orthorhombic Al$_5$Ag [Pmmm, no. 47] by r²SCAN -> electron-phonon coupling constant λ 0.455, electronic mean free path at T = 300 K 15.04 nm
monoclinic ordered W$_{0.5}$Mo$_{0.5}$Ni [Pm, no. 6] by r²SCAN -> electron-phonon coupling constant λ 0.492, electronic mean free path at T = 300 K 4.243 nm
orthorhombic InCu$_2$Y$_2$ [Immm, no. 71], constrained to the Y$_2$Ir$_2$In lattice by GGA-PBEsol -> electron-phonon coupling constant λ 0.439, electronic mean free path at T = 300 K 4.137 nm
Cu3Au-type Ir$_3$V by r²SCAN -> electron-phonon coupling constant λ 0.291, electronic mean free path at T = 300 K 11.46 nm
α-Ti [P63/mmc], +1.5% biaxial strain in the (10-10) plane by GGA-PBEsol -> electron-phonon coupling constant λ 0.652, electronic mean free path at T = 300 K 2.454 nm [experiment: unstrained Ti (hcp, P63/mmc): electron–phonon coupling constant 0.38]
body-centered cubic K by r²SCAN -> electron-phonon coupling constant λ 0.109, electronic mean free path at T = 300 K 64.37 nm [experiment: electron–phonon coupling constant 0.13 (recommended thermodynamic lambda)]
cubic ZnCuTiMg [F-43m, no. 216] by r²SCAN -> electron-phonon coupling constant λ 0.301, electronic mean free path at T = 300 K 6.581 nm
cubic Nb$_3$Sb [Pm-3n, no. 223], +2.4% equibiaxial strain in (110) by r²SCAN -> electron-phonon coupling constant λ 0.366, electronic mean free path at T = 300 K 4.667 nm [experiment: unstrained Nb3Sb (A15, Pm-3n): electron–phonon coupling constant 0.3]
IrCu2 [Immm] by r²SCAN -> electron-phonon coupling constant λ 0.300, electronic mean free path at T = 300 K 12.71 nm
orthorhombic Nb$_2$ZrSi$_6$ [C222, no. 21] by r²SCAN -> electron-phonon coupling constant λ 0.252, electronic mean free path at T = 300 K 15.64 nm
cubic LiAu [P2$_1$3, no. 198], constrained to the AuZn lattice by r²SCAN -> electron-phonon coupling constant λ 0.460, electronic mean free path at T = 300 K 7.532 nm
cubic IrTa$_7$ [Pm-3, no. 200] by r²SCAN -> electron-phonon coupling constant λ 0.687, electronic mean free path at T = 300 K 2.541 nm
orthorhombic PtCa$_2$P [Amm2, no. 38] by r²SCAN -> electron-phonon coupling constant λ 0.664, electronic mean free path at T = 300 K 3.066 nm
monoclinic La$_4$CSeS$_2$ [P2/m, no. 10], constrained to the Y$_4$CSeS$_2$ lattice by GGA-PBEsol -> electron-phonon coupling constant λ 0.450, electronic mean free path at T = 300 K 6.568 nm
cubic Ir$_7$V [Fm-3m, no. 225] by r²SCAN -> electron-phonon coupling constant λ 0.422, electronic mean free path at T = 300 K 7.703 nm
orthorhombic CoGe$_2$ [Pnnm, no. 58] by r²SCAN -> electron-phonon coupling constant λ 0.516, electronic mean free path at T = 300 K 4.575 nm